{"compound": "low-density amorphous InGaZnO4 (5.53 g/cm³)", "system": "In atom (bonded to 5 O; to 6 O without the defect; 2.61 Å from the defect) at an O vacancy (charge 0; the missing O was bonded to 2 In, 1 Ga and 1 Zn; nearest metals Zn at 1.5 Å, Ga at 1.6 Å, In at 2.3 Å, In at 2.6 Å and Zn at 3.8 Å)", "method": "LAK on r2SCAN geometries", "remark": "such values missed their lab check, which had only other elements; a learned potential made the glass", "C_Q (e²qQ/h) of ¹¹⁵In [MHz]": -199}